First-principles data

WSi2 (I4/mmm), Pt migration by the interstitial mechanism
functional: DFT-r2SCAN
Pt magnetic moment at the saddle point: 0.0 μ_B
defect relaxation volume in the saddle-point configuration: 31.8 Å³
shortest Pt–Si separation in the transition-state geometry: 2.26 angstrom
shortest Pt–W separation in the transition-state geometry: 2.58 angstrom